Calculated properties

## HfSSe (P3̄m1)
LDA results
volume: 22.0 Å³/atom

## KH₂OBr₃ (Pc)
GGA-PBEsol results
volume: 23.2 Å³/atom

## HfZr₃V₂Re₆ (P3m1)
SevenNet-l3i5 (machine-learned potential) results
volume: 17.4 Å³/atom

## NiCu (C2/m)
GGA-PBEsol results
volume: 10.8 Å³/atom